Simulation summary

intermetallic Pd₃Au₂AgSn₆(1 0 0) slab in C2/m, 6.6 Å thin film; DFT (r2SCAN); mean distance to the nearest neighbour 2.707 Å; distance between the film's outermost nuclei 5.621 Å; shortest distance between two atoms 2.615 Å
MgCd4O5 in I4/m, (001) surface, 9.2 Å film; hybrid DFT (HSE06); mean distance to the nearest neighbour 2.210 Å; distance between the film's outermost nuclei 6.943 Å; shortest distance between two atoms 2.100 Å
intermetallic CaIr₂Zn₄(1 0 1) slab in I4/mmm, 8.2 Å thin film; DFT (r2SCAN); mean distance to the nearest neighbour 2.534 Å; distance between the film's outermost nuclei 6.785 Å; shortest distance between two atoms 2.447 Å
vanadium silver sulfide V₄AgS₈ in I4̄m2, (0 0 1) slab, 9.6 Å thin film; DFT (r2SCAN); mean distance to the nearest neighbour 2.295 Å; distance between the film's outermost nuclei 8.384 Å; shortest distance between two atoms 2.179 Å
intermetallic BaIrPdIn₂(1 0 0) slab in P4/nmm, 4.7 Å thin film; DFT (r2SCAN); mean distance to the nearest neighbour 2.787 Å; distance between the film's outermost nuclei 3.238 Å; shortest distance between two atoms 2.664 Å
InTaOBr₄ in C2, freestanding sheet, 4 monolayers; rVV10; mean distance to the nearest neighbour 2.511 Å; height between the outermost atoms 22.47 Å; mean spacing of the layers 6.262 Å
titanium indium oxide Ti₆In₂O in P3̄m1, (101̄0) slab, 5.1 Å thin film; DFT (r2SCAN); mean distance to the nearest neighbour 2.266 Å; distance between the film's outermost nuclei 3.481 Å; shortest distance between two atoms 2.029 Å
tin platinum germanide SnPtGe in F4̄3m, (1 1 0) slab, 4.4 Å thin film; DFT (r2SCAN); mean distance to the nearest neighbour 2.534 Å; distance between the film's outermost nuclei 3.088 Å; shortest distance between two atoms 2.423 Å
intermetallic Ti₂TaW₂Mo₄(0 0 1) slab in C2/m, 6.7 Å thin film; DFT (r2SCAN); mean distance to the nearest neighbour 2.657 Å; distance between the film's outermost nuclei 4.466 Å; shortest distance between two atoms 2.590 Å
intermetallic LaAuZn₂(0 0 1) slab in Cmcm, 6.8 Å thin film; DFT (r2SCAN); mean distance to the nearest neighbour 2.692 Å; distance between the film's outermost nuclei 5.488 Å; shortest distance between two atoms 2.503 Å
HfTaNiSi2 in C2/m, (010) surface, 7.6 Å film; DFT (r2SCAN); mean distance to the nearest neighbour 2.402 Å; distance between the film's outermost nuclei 6.100 Å; shortest distance between two atoms 2.191 Å
intermetallic ScZr₈, slab cut parallel to the (101̄0) plane, film thickness ca. 7 Å, Miller–Bravais indices {11-20} in the hexagonal parent, Ta substitution at the outermost Zr positions; DFT-PBEsol; mean distance to the nearest neighbour 2.857 Å; height between the outermost atoms 4.628 Å; distance from a replaced site to the nearest atom of the rest of the film 2.748 Å